Calculated properties

Formula  Space group  System  Theory  Surface energy γ [J/m2]
HfIrSi2  Pmn21  (100) surface, 4.0 Å film  SevenNet-0 (machine-learned potential)  1.04